Simulation summary

transition-state theory on rev-vdW-DF2//r2SCAN+rVV10 (no better than guessing on published processes) run on bare Cu(111) versus methylated amorphous SiO2 (a model of SiOCH), with 2.8 Si-CH3 and 1.4 OH per nm², initial uptake of bis(ethylcyclopentadienyl)ruthenium after the inhibitor hexanethiol (100 Pa; a layer with a one-molecule gap in each cell wherever it stays), at 10 Pa precursor (remark: this method missed its lab check on sticking probabilities; first steps on ideal surfaces, not a film's selectivity; one patch of a glass that a learned potential made; the slab may have a lower form; this approach missed its lab check on selectivity; uptake on Cu(111) is rough; uptake on SiOCH may be too high) finished: log10 of the uptake rate on Cu(111) over that on SiOCH (250 °C) = -11.4